H₃PO₄-mediated Si–Ge bond hydrolysis in SiH(OH)₂–GeH₃ (SiGe cluster model) in water, 3 extra explicit H2O, [etchant] = 1 M, associative alternative to the lowest pathway found by PBE0-D3(BJ)/SMD//B3LYP-D4 (remark: this method missed its lab check; ωB97M-V's barriers for Ge and SiGe are far above those from measured etch rates) => free energy of activation ΔG_act (25 °C, max. rise from reactants or any prior minimum) 83.3 kJ mol⁻¹
aqueous cleavage of the Ge-Ge bond of GeH-Ge at a corner of a ten-atom cage cut from germanium and capped with H, as on a (111) face (a cluster model of germanium) by F⁻, 3 extra explicit H2O, [etchant] = 1 M, direct route, no adduct by r²SCAN-D4/SMD//B3LYP-D4 (remark: this method missed its lab check; ωB97M-V's barriers for Ge and SiGe are far above those from measured etch rates) => free energy of activation ΔG_act (25 °C, max. rise from reactants or any prior minimum) 148.1 kJ mol⁻¹, log₁₀(k_TST/s⁻¹) per bond (25 °C, [etchant] = 1 M) -13.2
the aqueous cleavage of the W-O bond of WO2(OH)-OWO2OH (a cluster model of WO3) by HO2⁻ (keeping its O-O bond), 3 further explicit waters, etchant at 1 mol/L, a path on which the metal first binds the new group by ωB97M-V/SMD//B3LYP-D4 (remark: this method missed its lab check; the metal has fewer neighbors than in many solids, so may react far more easily than its film; the metal may hold too few waters; ωB97M-V's barriers on metals are below measured ones; forms with a further bridge, which can be much lower, were left out) => free energy of activation ΔG_act (25 °C, max. rise from reactants or any prior minimum) 47.1 kJ mol⁻¹, log₁₀(k_TST/s⁻¹) per bond (25 °C, [etchant] = 1 M) 4.5
water attack on cluster-modeled SiGe (Si(GeH₃)(OH)₂-GeH₃) with Si-Ge bond rupture in aqueous solution, 2 additional explicit water molecules, pure water, direct pathway without an adduct, not the lowest path found by ωB97M-V/SMD//B3LYP-D4 (remark: this method missed its lab check; ωB97M-V's barriers for Ge and SiGe are far above those from measured etch rates) => free energy of activation ΔG_act (25 °C, max. rise from reactants or any prior minimum) 84.3 kJ mol⁻¹
the aqueous cleavage of the Si-Si bond of Si(OH)F-Si on an edge of a ten-atom cage cut from silicon and capped with H, as on a (100) face (a cluster model of silicon) by acid hydrolysis with H3O⁺, 3 further explicit waters, etchant at 1 mol/L, an alternative to the lowest path found, direct path with no adduct by ωB97M-V/C-PCM//B3LYP-D4 (remark: this method missed its lab check; probably too high, as the hydronium must stay beside the bond) => free energy of activation ΔG_act (25 °C, max. rise from reactants or any prior minimum) 149.6 kJ mol⁻¹
the aqueous cleavage of the Si-Ge bond of SiF3-Ge(GeH3)3 (a cluster model of SiGe) by HF, 3 further explicit waters, etchant at 1 mol/L, associative path by r²SCAN-D4/SMD//B3LYP-D4 (remark: this method missed its lab check; B3LYP-D4 and ωB97M-V disagree, so the saddle may be misplaced; a lower path may exist; ωB97M-V's barriers for Ge and SiGe are far above those from measured etch rates) => free energy of activation ΔG_act (25 °C, max. rise from reactants or any prior minimum) 63.8 kJ mol⁻¹, log₁₀(k_TST/s⁻¹) per bond (25 °C, [etchant] = 1 M) 1.6
splitting of TaO(OH)₂-OTaO(OH)₂ (model cluster for Ta₂O₅) at its Ta–O bond by aqueous HF with two etchant molecules taking part, 3 additional explicit water molecules, 1 M preassociated etchant, incoming ligand binds to the metal first by PBE0-D3(BJ)/SMD//B3LYP-D4 (remark: this method missed its lab check; rough, as its top isn't a saddle; the metal has fewer neighbors than in many solids, so may react far more easily than its film; the metal may hold too few waters; ωB97M-V's barriers on metals are below measured ones; forms with a further bridge, which can be much lower, were left out) => free energy of activation ΔG_act (25 °C, max. rise from reactants or any prior minimum) 61.3 kJ mol⁻¹, log10(k_Eyring/s⁻¹) per bond at 25 °C with 1 mol/L pre-associated etchant 2.1
Si-C bond of SiF₃-C₂H₅ cleaved by water in aqueous solution (a cluster model of an as-made or plasma-treated low-k film), 3 additional explicit water molecules, pure water, associative mechanism by ωB97M-V/SMD//B3LYP-D4 (remark: this method missed its lab check) => free energy of activation ΔG_act (25 °C, max. rise from reactants or any prior minimum) 148.3 kJ mol⁻¹, log₁₀(k_TST/s⁻¹) per bond (pure H₂O, 25 °C) -13.2
wet-chemical oxidation of the Ge-Si bond in SiGe (GeH(SiH₃)(OH)-SiH₃ cluster) by F⁻-containing aqueous H₂O₂, 3 additional explicit water molecules, 1 M preassociated etchant, stepwise oxidation by LC-ωPBE-D3(BJ)/SMD//B3LYP-D4 (remark: this method missed its lab check; ωB97M-V's barriers for Ge and SiGe are far above those from measured etch rates) => free energy of activation ΔG_act (25 °C, max. rise from reactants or any prior minimum) 122.1 kJ mol⁻¹, log10(k_Eyring/s⁻¹) per bond at 25 °C with 1 mol/L pre-associated etchant -8.6
H₃O⁺-mediated hydrolytic cleavage of the Si–Si bond in the silicon model cluster SiH(OH)₂-SiH₃ in aqueous acid, 3 extra explicit H2O, [etchant] = 1 M, direct route, no adduct by r²SCAN-D4/SMD//B3LYP-D4 (remark: this method missed its lab check; probably too high, as the hydronium must stay beside the bond) => free energy of activation ΔG_act (25 °C, max. rise from reactants or any prior minimum) 135.7 kJ mol⁻¹, log₁₀(k_TST/s⁻¹) per bond (25 °C, [etchant] = 1 M) -11.0
In–O bond-breaking reaction of In(OH)₂(H₂O)-OIn(OH)₂(H₂O) (In₂O₃ cluster model) in water with NH₂OH as the O-nucleophile, 3 addl. explicit H2O, 1 M etchant, alt. path (not lowest found), ligand association at the metal first by ωB97M-V/C-PCM//B3LYP-D4 (remark: this method missed its lab check; the metal has fewer neighbors than in many solids, so may react far more easily than its film; the metal may hold too few waters; ωB97M-V's barriers on metals are below measured ones; forms with a further bridge, which can be much lower, were left out) => free energy of activation ΔG_act (25 °C, max. rise from reactants or any prior minimum) 53.4 kJ mol⁻¹
the aqueous cleavage of the Ge-Si bond of GeH2(SiH3)-SiH3 (a cluster model of SiGe) by HF, no further explicit waters, etchant at 1 mol/L, direct path with no adduct by r²SCAN-D4/SMD//B3LYP-D4 (remark: this method missed its lab check; ωB97M-V's barriers for Ge and SiGe are far above those from measured etch rates) => free energy of activation ΔG_act (25 °C, max. rise from reactants or any prior minimum) 185.2 kJ mol⁻¹, log₁₀(k_TST/s⁻¹) per bond (25 °C, [etchant] = 1 M) -19.7
the aqueous cleavage of the Zn-S bond of Zn(OH)(H2O)2-SH (a cluster model of ZnS) by acid hydrolysis with H3O⁺, 3 further explicit waters, etchant at 1 mol/L, hydrolysis by LC-ωPBE-D3(BJ)/SMD//B3LYP-D4 (remark: this method missed its lab check; the metal has fewer neighbors than in many solids, so may react far more easily than its film; the metal may hold too few waters; ωB97M-V's barriers on metals are below measured ones) => free energy of activation ΔG_act (25 °C, max. rise from reactants or any prior minimum) 65.0 kJ mol⁻¹, log₁₀(k_TST/s⁻¹) per bond (25 °C, [etchant] = 1 M) 1.4
the aqueous cleavage of the Ge-O bond of Ge(OH)3-OGe(OH)3 (a cluster model of GeO2) by OH⁻, 4 further explicit waters, etchant at 1 mol/L, associative path by r²SCAN-D4/SMD//B3LYP-D4 (remark: this method missed its lab check) => free energy of activation ΔG_act (25 °C, max. rise from reactants or any prior minimum) 31.0 kJ mol⁻¹, log₁₀(k_TST/s⁻¹) per bond (25 °C, [etchant] = 1 M) 7.4
the aqueous oxidation of the Si-Ge bond of Si(GeH3)(OH)2-GeH3 (a cluster model of SiGe) by H2O2, no further explicit waters, etchant at 1 mol/L, one-step oxidation by ωB97M-V/C-PCM//B3LYP-D4 (remark: this method missed its lab check; ωB97M-V's barriers for Ge and SiGe are far above those from measured etch rates) => free energy of activation ΔG_act (25 °C, max. rise from reactants or any prior minimum) 134.3 kJ mol⁻¹, log₁₀(k_TST/s⁻¹) per bond (25 °C, [etchant] = 1 M) -10.7
Si–H bond scission by HF(aq) in the SiH(SiH₃)₂–H cluster model of Si, plus 2 explicit H2O, etchant conc. 1 M, proceeding associatively by DLPNO-CCSD(T)/CBS//B3LYP-D4 plus ωB97M-V/SMD solvation (remark: this method missed its lab check) => free energy of activation ΔG_act (25 °C, max. rise from reactants or any prior minimum) 134.4 kJ mol⁻¹, log₁₀(k_TST/s⁻¹) per bond (25 °C, [etchant] = 1 M) -10.8
aqueous cleavage of the Si-Si bond of Si(OH)-Si at a corner of a ten-atom cage cut from silicon and capped with H, as on a (111) face (a cluster model of silicon) by HF with H3O⁺, 3 extra explicit H2O, [preassociated etchant] = 1 M, associative alternative to the lowest-energy path found by r²SCAN-D4/SMD//B3LYP-D4 (remark: this method missed its lab check) => free energy of activation ΔG_act (25 °C, max. rise from reactants or any prior minimum) 111.3 kJ mol⁻¹
the aqueous cleavage of the Si-O bond of Si(OH)2-O in the ring Si(OH)2O(SiH2O)2 (a cluster model of strained SiO2) by water (helped by NH3), 3 further explicit waters, etchant at 1 mol/L, associative path by PBE0-D3(BJ)/SMD//B3LYP-D4 (remark: this method missed its lab check) => free energy of activation ΔG_act (25 °C, max. rise from reactants or any prior minimum) 49.0 kJ mol⁻¹, log₁₀(k_TST/s⁻¹) per bond (25 °C, [etchant] = 1 M) 4.2
aqueous cleavage of the Si-Si bond of SiF2-Si on an edge of a ten-atom cage cut from silicon and capped with H, as on a (100) face (a cluster model of silicon) by acid hydrolysis with H3O⁺, plus 3 explicit H2O, etchant conc. 1 M, proceeding associatively by r²SCAN-D4/SMD//B3LYP-D4 (remark: this method missed its lab check; rough, as its top isn't a saddle; probably too high, as the hydronium must stay beside the bond) => free energy of activation ΔG_act (25 °C, max. rise from reactants or any prior minimum) 133.7 kJ mol⁻¹, log₁₀(k_TST/s⁻¹) per bond (25 °C, [etchant] = 1 M) -10.6
aqueous-phase scission of the germanium–silicon bond in GeH₂(SiH₃)-SiH₃ (a molecular model for SiGe) by the F⁻ ion, 6 extra explicit H2O, [etchant] = 1 M, direct route, no adduct by ωB97M-V/SMD//B3LYP-D4 (remark: this method missed its lab check; rough, as its top isn't a saddle; ωB97M-V's barriers for Ge and SiGe are far above those from measured etch rates) => free energy of activation ΔG_act (25 °C, max. rise from reactants or any prior minimum) 161.0 kJ mol⁻¹, log₁₀(k_TST/s⁻¹) per bond (25 °C, [etchant] = 1 M) -15.4, log_10 of the per-bond second-order Eyring rate constant (M⁻¹ s⁻¹) at 25 °C in the dilute limit -15.4
the aqueous cleavage of the Al-O bond of Al(OH)2(H2O)-OSi(OH)3 (a cluster model of a silicate of Al) by HCl, 3 further explicit waters, etchant at 1 mol/L, its parts already together, a path on which the metal first binds the new group by LC-ωPBE-D3(BJ)/SMD//B3LYP-D4 (remark: this method missed its lab check; the metal has fewer neighbors than in many solids, so may react far more easily than its film; the metal may hold too few waters; ωB97M-V's barriers on metals are below measured ones; forms with a further bridge, which can be much lower, were left out) => free energy of activation ΔG_act (25 °C, max. rise from reactants or any prior minimum) 57.8 kJ mol⁻¹, log10(k_Eyring/s⁻¹) per bond at 25 °C with 1 mol/L pre-associated etchant 2.7
cluster-model (Si10, H-capped, (100)-like) edge SiF₂-Si bond under oxidation by peracetic acid (PAA) with HF in aqueous solution, 3 additional explicit water molecules, 1 M preassociated etchant, stepwise oxidation by ωB97M-V/C-PCM//B3LYP-D4 (remark: this method missed its lab check) => free energy of activation ΔG_act (25 °C, max. rise from reactants or any prior minimum) 70.2 kJ mol⁻¹, log10(k_Eyring/s⁻¹) per bond at 25 °C with 1 mol/L pre-associated etchant 0.5
H₃PO₄-assisted reaction of H2O with Si(SiH₃)F₂-H (Si cluster model) that breaks the Si–H bond in aqueous solution, plus 3 explicit H2O, etchant conc. 1 M, proceeding associatively by ωB97M-V/C-PCM//B3LYP-D4 (remark: this method missed its lab check) => free energy of activation ΔG_act (25 °C, max. rise from reactants or any prior minimum) 71.8 kJ mol⁻¹, log₁₀(k_TST/s⁻¹) per bond (25 °C, [etchant] = 1 M) 0.2
Mo-O bond breaking by HBr(aq) in MoO₃ modeled as a MoO₂(OH)-OMoO₂OH cluster, 3 additional explicit water molecules, 1 M preassociated etchant, incoming ligand binds to the metal first by ωB97M-V/C-PCM//B3LYP-D4 (remark: this method missed its lab check; the vibrations don't confirm a saddle; the metal has fewer neighbors than in many solids, so may react far more easily than its film; the metal may hold too few waters; ωB97M-V's barriers on metals are below measured ones; forms with a further bridge, which can be much lower, were left out) => free energy of activation ΔG_act (25 °C, max. rise from reactants or any prior minimum) 48.2 kJ mol⁻¹, log10(k_Eyring/s⁻¹) per bond at 25 °C with 1 mol/L pre-associated etchant 4.4